VO$_{2}$(R), +2% [110] uniaxial strain / BEEF-vdW / net magnetic moment μ: 0.33 μ_B/atom
PtNO$_{2}$F$_{6}$ (Cmmm), under 4.5 GPa / DFT (r2SCAN) / net magnetic moment μ: 0.10 μ_B/atom
Ru$_{2}$Co$_{2}$Ni (P2/m) / rev-vdW-DF2 / net magnetic moment μ: 0.73 μ_B/atom
MnIrGa (I4mm) / rev-vdW-DF2 (remark: not the ground state) / net magnetic moment μ: 0.43 μ_B/atom
wolframite-type NiMoO$_{4}$, +2% biaxial (010) strain at constant perpendicular cell length / DFT (PBEsol) (remark: not the ground state) / net magnetic moment μ: 0.33 μ_B/atom
KRuF6 (P312) / SCAN / net magnetic moment μ: 0.38 μ_B/atom
FeCo$_{4}$ (R$\bar{3}$m), using the IrCo$_{4}$ cell parameters / DFT (PBEsol) / net magnetic moment μ: 1.85 μ_B/atom [observed: unstrained Fe0.2Co0.8 (alloy): saturation moment per atom = 1.95 μB]
beta-Cr$_{2}$P$_{2}$O$_{7}$ / rev-vdW-DF2+U (remark: not the ground state) / net magnetic moment μ: 0.73 μ_B/atom